Simulation summary

Formula  Space group  System  Functional  Result
Rb2Na2MgZn3As4  Fmm2  at 4.5 GPa  DSH  calculated band gap 1.47 eV
Se$_2$TeZn$_3$  P3m1, trigonal  -  r2SCAN0  calculated smallest direct gap 2.482 eV